Computed values

[r2SCAN meta-GGA] InP (F-43m), ordered alloy with C on 1 of 8 P sites, neutral In8P7C cell of symmetry F-43m, in tension along [111], other stresses relaxed: separation of the indium–phosphorus neighbours most extended by the load at 0% applied tensile strain = 2.591 Å, separation of the indium–phosphorus neighbours most extended by the load at 1% applied tensile strain = 2.603 Å, separation of the indium–phosphorus neighbours most extended by the load at 2.5% applied tensile strain = 2.622 Å, separation of the indium–phosphorus neighbours most extended by the load at 5% applied tensile strain = 2.662 Å, separation of the indium–phosphorus neighbours most extended by the load at 7.5% applied tensile strain = 2.714 Å, separation of the indium–phosphorus neighbours most extended by the load at 10% applied tensile strain = 2.780 Å